| Crystal | Symmetry | Method | Maximum magnetic moment on an individual atom [μB] | Magnetization [T] | Absolute spin polarisation at the Fermi level [%] | min(E_non-FM) − EFM [meV per magnetic atom] |
|---|---|---|---|---|---|---|
| ThMnCoGa₂ | Imm2, No. 44 | r2SCAN meta-GGA | 3.86 | 0.00 | 0.0 | -32.8 |